Q: What does MACE-MPA-0 (machine-learned potential) give for BaIn2Ga2 [I4/mmm]?
A: The single-crystal elastic constant C44 is 25.95 GPa, the Poisson's ratio νH in the Hill approximation is 0.267, the longitudinal sound speed in the polycrystalline material is 3.147 km/s, the S-wave velocity of the polycrystalline material is 1.774 km/s and the θD from elastic constants is 196.6 K.

Task: estimate the MACE-MPA-0 (machine-learned potential) result for Zr4Al [I4/m].
Answer: single-crystal elastic constant C44 72.11 GPa, Poisson's ratio νH in the Hill approximation 0.346, longitudinal sound speed in the polycrystalline material 4.946 km/s, S-wave velocity of the polycrystalline material 2.401 km/s and θD from elastic constants 289.6 K

Q: What does PET-OMat-S (machine-learned potential) give for TiNb2Mn3 [P4/mmm]?
A: The single-crystal elastic constant C44 is 56.62 GPa, the Poisson's ratio νH in the Hill approximation is 0.319, the longitudinal sound speed in the polycrystalline material is 6.153 km/s, the S-wave velocity of the polycrystalline material is 3.174 km/s and the θD from elastic constants is 438.3 K.

Q: What does PET-OMat-S (machine-learned potential) give for CoPt2Cu [I4/mmm]?
A: The single-crystal elastic constant C44 is 98.52 GPa, the Poisson's ratio νH in the Hill approximation is 0.321, the longitudinal sound speed in the polycrystalline material is 4.321 km/s, the S-wave velocity of the polycrystalline material is 2.220 km/s and the θD from elastic constants is 309.6 K.

Q: What does PET-MAD-S 1.6 (machine-learned potential) give for ordered Ta2W0.5Mo0.5 [P4/mmm]?
A: The single-crystal elastic constant C44 is 72.81 GPa, the Poisson's ratio νH in the Hill approximation is 0.320, the longitudinal sound speed in the polycrystalline material is 3.979 km/s, the S-wave velocity of the polycrystalline material is 2.047 km/s and the θD from elastic constants is 263.9 K.

Q: What does PBEsol give for IrRhZnSi [F-43m]?
A: The single-crystal elastic constant C44 is 78.93 GPa, the Poisson's ratio νH in the Hill approximation is 0.391, the longitudinal sound speed in the polycrystalline material is 5.132 km/s, the S-wave velocity of the polycrystalline material is 2.169 km/s and the θD from elastic constants is 311.5 K.

Q: What does r²SCAN give for LuSeH [P-6m2]?
A: The single-crystal elastic constant C44 is 71.17 GPa, the Poisson's ratio νH in the Hill approximation is 0.189, the longitudinal sound speed in the polycrystalline material is 4.537 km/s, the S-wave velocity of the polycrystalline material is 2.809 km/s and the θD from elastic constants is 369.6 K.

Task: estimate the SevenNet-0 (machine-learned potential) result for MgCd3SeTe3 [P3m1].
Answer: single-crystal elastic constant C44 9.53 GPa, Poisson's ratio νH in the Hill approximation 0.372, longitudinal sound speed in the polycrystalline material 3.172 km/s, S-wave velocity of the polycrystalline material 1.431 km/s and θD from elastic constants 147.9 K

Q: What does PBEsol give for Ta2W3Mo4 [P-3m1]?
A: The single-crystal elastic constant C44 is 146.2 GPa, the Poisson's ratio νH in the Hill approximation is 0.304, the longitudinal sound speed in the polycrystalline material is 5.472 km/s, the S-wave velocity of the polycrystalline material is 2.905 km/s and the θD from elastic constants is 384.6 K.

Q: What does MEAM (force field) give for CrNi5 [P-62m]?
A: The single-crystal elastic constant C44 is 62.74 GPa, the Poisson's ratio νH in the Hill approximation is 0.311, the longitudinal sound speed in the polycrystalline material is 5.821 km/s, the S-wave velocity of the polycrystalline material is 3.050 km/s and the θD from elastic constants is 455.8 K.

Task: estimate the MACE-MPA-0 (machine-learned potential) result for CaRhIrSn2 [P4/nmm].
Answer: single-crystal elastic constant C44 15.61 GPa, Poisson's ratio νH in the Hill approximation 0.412, longitudinal sound speed in the polycrystalline material 3.548 km/s, S-wave velocity of the polycrystalline material 1.375 km/s and θD from elastic constants 165.6 K

Q: What does PBEsol give for Mn2SnF6 [P-31m]?
A: The single-crystal elastic constant C44 is 28.32 GPa, the maximum atom-resolved spin moment is 4.338 μB, the Poisson's ratio νH in the Hill approximation is 0.367, the longitudinal sound speed in the polycrystalline material is 4.697 km/s, the S-wave velocity of the polycrystalline material is 2.155 km/s and the θD from elastic constants is 294.0 K.